Computed values

## substitutional W on the Ni site at the Σ5(210)[001] symmetric tilt grain boundary of CsCl-type NiAl, 2.73 solute atoms per nm²
r²SCAN results
remark: the solute changed the boundary's structure
nearest-neighbor W-Ni distance (shortest): 2.41 angstrom
nearest-neighbor W-Al distance (shortest): 2.54 angstrom
q_Bader(W solute): -2.10 e
increase in normal expansion over the pure, solute-free grain boundary: 0.10 angstrom